DFT results

Calculations on Li<sub>2</sub>Hf<sub>3</sub>O<sub>7</sub> (lithium hafnium oxide) in P2<sub>1</sub>, no. 4 with HSE06 yield a theoretical smallest direct band-gap energy E<sub>g</sub>,dir of 6.30 eV, a theoretical electronic band gap E<sub>g</sub> with SOC included of 6.22 eV, a ρ of 7.91 g/cm^3 and a formation energy ΔE<sub>cp</sub> relative to the most competing phases of 58 meV per atom.

With r2SCAN, we obtain for TaNbO<sub>4</sub>I<sub>2</sub> in Pm, no. 6 a mean atomic volume of 19.8 Å³/atom.